{"compound": "the reaction TiCpCl3* + H* → TiCpCl2* + HCl* on Al-terminated γ-TiAl(110)", "method": "rev-vdW-DF2", "remark": "this method missed its lab check; probably too high; only an estimate, as no saddle converged; the top lies below the separated reactants or products", "ΔE‡ from the separately adsorbed reactants [eV]": 0.78}
{"compound": "F* + Si2H6* → HF* + SiH3SiH2* on Si-terminated TaSi2(10-12)", "method": "rev-vdW-DF2", "remark": "this method missed its lab check; an adsorbate has partly split; a lower path, on which other bonds change too, may exist; a much lower path may exist", "ΔE‡ from the separately adsorbed reactants [eV]": 2.29}